According to DFT-HSE06, F at the O position (FO) (site 2 of 3) in RbTaP2O8 (space group C2/m) (1 out of 24) has a calculated maximum bandgap in the neighbourhood of the Fermi energy of 4.471 eV, a calculated gap between the highest occupied and lowest unoccupied levels of 0.204 eV, a total spin moment ms of the cell of 1 μB and a largest local spin magnetic moment μ_spin of 0.229 μB.
According to DFT-HSE06, the V-Cr compound V5Cr (space group Cmmm) has a D(E) averaged from about 0.4 eV below to about 0.4 eV above EF of 0.962 states/eV per atom.
At the DFT-r2SCAN level, Nb substituting for Zr in Zr2MoFe3 (space group R-3m) (1 in 12) shows an energy of substitution of 0.47 eV.
At the DFT-r2SCAN level, Pb3Sn3SeTe5 (space group P2/m) shows a shortest nearest-neighbor distance of 3.095 Å.
According to optPBE-vdW, Cd substituting for Mg in Mg2LaPd (space group Cmcm) (1 in 12) has a D(E) averaged from about 0.4 eV below to about 0.4 eV above EF of 0.598 states/eV per atom.
At the DFT-PBEsol level, the Hf-W-Ga compound Hf2WGa3 (space group R-3m) shows a K0 of 159 GPa.
At the PET-OMat-S (machine-learned potential) level, the (110) surface of CrRu5Al4 (space group P4/mmm) (8.4 Å film) shows an E_surf of 2.24 J/m2.
At the r2SCAN+D3(BJ) level, PdPS (palladium phosphide sulfide) (space group Pbcn) shows a mean atomic volume of 18.0 A^3/atom.
According to DFT (LDA), an isolated sheet of As2Se3 (arsenic triselenide) (space group P-3m1) (N = 2 layers) has a cleavage energy of 0.21 J/m2.
According to DFT-HSE06, the (0 1 0) surface plane of Ta-Al compound Ta3Al (space group Cmcm) (4.7 Å slab) has a D(E) averaged from about 0.2 eV below to about 0.2 eV above EF of 0.680 states/eV per atom.
At the N12 level, lanthanum ruthenium gallium carbide (La2Ru2Ga2C) (space group C2/m) shows a D(E) averaged from about 0.2 eV below to about 0.2 eV above EF of 0.567 states/eV per atom.
According to OFR2, Y4BiTe2S (space group Imma) has a D(E) averaged from about 0.4 eV below to about 0.4 eV above EF of 0.496 states/eV per atom.